First-principles data

[r2SCAN+rVV10] Rb2CaSe2 (space group Ibam): mean atomic volume = 37.7 Å³ per atom